## α-Al2O3 in R-3c, Si_Al defect, minimum-energy configuration at every charge state
HSE results
remark: not checked against measurements
lowest principal value of the elastic dipole (positive if it expands the crystal) (charge -1, Fermi level at the valence band top): 5.7 eV
middle principal value of the elastic dipole (positive if it expands the crystal) (charge -1, Fermi level at the valence band top): 20.1 eV
highest principal value of the elastic dipole (positive if it expands the crystal) (charge -1, Fermi level at the valence band top): 20.1 eV

## amorphous In-Ga-Zn oxide (In:Ga:Zn = 2:2:1), 10 non-hydroxyl O atoms (those within 4 Å of the defect) at interstitial H (charge +1; as a hydroxyl; nearest metals In at 2.6 Å, Ga at 2.6 Å, In at 2.7 Å, Ga at 2.7 Å and Ga at 3.0 Å)
r²SCAN results
remark: not checked against measurements; a learned potential made the glass; without the cell's charged background, about 0.2 eV higher per unit of positive charge
mean initial-state O 1s binding-energy shift (relative to the same atoms without the defect): 0.20 eV